Computed values

Formula & Symmetry & System & Theory & Remark & Result \\
\hline
LiC$_3$F$_{18}$P & P$\bar{1}$, #2 & - & r2SCAN+rVV10 & - & net spin moment 0.00 Bohr magnetons per atom \\
PdGaF7 & C2221 & - & r2SCAN+rVV10 & - & density 5.11 g cm⁻³; E$_{compound}$ − E$_{competing}$ phases 54 meV per atom; cohesive energy E$_c$ 3.55 eV/atom \\
RhC$_2$O$_5$ & Pca2$_1$, #29 & - & r2SCAN+rVV10 & - & calculated electronic band gap 1.17 eV \\
NiAs-type CoSb & - & - & r2SCAN meta-GGA & not an altermagnet & degree of spin polarisation of a current flowing in the best direction 0.00 %; maximum altermagnetic splitting ΔE$_{max}$ 0.00 eV; avg. altermagnetic splitting ΔE$_{avg}$ 0.000 eV \\
intermetallic MnFe$_4$ & Fmmm, #69 & - & r2SCAN meta-GGA & - & net spin moment 0.00 Bohr magnetons per atom \\
Ga$_3$In$_4$P$_3$Se$_6$ & F222, #22 & light: sun, lifetime: 1, gap: HSE06, bands: semilocal & HSE06, with r2SCAN's spin-orbit correction & - & calculated energy gap of the cell's light-absorbing material 1.30 eV \\
(221)-oriented intermetallic LiMn$_2$Ga surface & Fm$\bar{3}$m, #225 & - & r2SCAN meta-GGA & - & work function Φ 3.62 eV \\
CsCeBO$_6$C & P$\bar{1}$, #2 & - & r2SCAN+rVV10 & - & bulk modulus B$_0$ 65 GPa \\